Calculated properties

According to PBEsol + defect scattering theory, an O interstitial defect in AuAl [P2_1/m] (cell with β = 92°) (remark: not checked against measurements; a host atom left its site as it relaxed) has a residual resistivity in the dilute limit (averaged over directions) of 17.3 μΩ cm per at.%.
According to RPBE, interstitial B at the coincidence interface of tetragonal MoSi2(110) with β-Si3N4(0001) (one solute atom per 0.53 nm², matched at 3:1 surface cells, rotated by 29.9°, Si3N4 strained by 3.1% and 2.8%) (remark: the same calculation in r2SCAN missed its lab check; an idealized interface, with no sites tried inside the Si3N4; the fracture surfaces are metastable) has a Rice-Wang change in the work of separation per solute atom (negative if embrittling) (solute on the MoSi2 fracture surface) of 1.65 eV.
At the r2SCAN ΔSCF on r2SCAN+rVV10 geometries level, a surface Ga atom (bonded to 3 O, and to C of the adsorbate; 0.8 Å below the adsorbate-free surface's top heavy atom) beside the adsorbed product of the step AlMe2* → AlMe* + Me* (earlier: AlMe3 monomer dissociates at its bond to Me) on bare non-crystalline InGaZnO4 (coverage 0.86 per nm²) (remark: its lab check passed, but had no case like this; one small patch, and a learned potential made the glass; the product may have lower forms) shows a core-level Ga 2p3/2 binding-energy shift (relative to the substrate's own line) of 0.06 eV, an initial-state part of the Ga 2p3/2 shift (relative to the substrate's own line) of -0.15 eV and a final-state (screening) part of the Ga 2p3/2 shift (relative to the substrate's own line) of 0.21 eV.
According to DD-PBE0, interstitial H in amorphous In-Zn-O with an In/Zn atomic ratio of 1/3 (153-atom sample no. 1, Fermi level at the conduction band minimum, against ½H2) (remark: a learned potential made the glass; not checked against measurements; includes a lasting rearrangement of the glass) has a formation energy at the most stable site (charge -1, as a hydroxyl beside two trapped electrons) of -0.37 eV.